Simulation summary

According to transition-state theory on r2SCAN+rVV10, the reaction TiI4 → TiI3* + I* at a full inhibitor layer of aniline (bound by aniline → C6H6N* + ½ H2; 4.5 per nm²) on bare TiN(100) (1.78 nm² cell, gas at 10 Pa) (remark: not checked against measurements; an unconfirmed saddle; the product can fall back, so it assumes a further step that takes 1 s; with estimated vibrations) has a common logarithm of the net per-site reaction rate in s⁻¹ at 250 °C, competition from other reactions ignored of -19.2, a common logarithm of the net per-site reaction rate in s⁻¹ at 400 °C, competition from other reactions ignored of -18.0 and a common logarithm of the net per-site reaction rate in s⁻¹ at 550 °C, competition from other reactions ignored of -17.1.

According to r2SCAN+rVV10, the reaction Mo(PhEt)(PhEt·H)* + H2 → MoH(PhEt)(PhEt·H)* + H* (with that H on an atom that held the fragment) on methylated amorphous SiO2 (a model of SiOCH), with 2.8 Si-CH3 and 1.4 OH per nm², carrying the product of O-H* + Mo(PhEt)2 → O-Mo(PhEt)(PhEt·H)* (1.45 nm² cell) (remark: not checked against measurements; a lower path may exist; one patch of a glass that a learned potential made; the precursor's own reaction is doubtful; the slab may have a lower form) has a reaction barrier from the adsorbed state of 1.11 eV and a transition-state level, with the zero of energy at the separated reactants of 1.03 eV.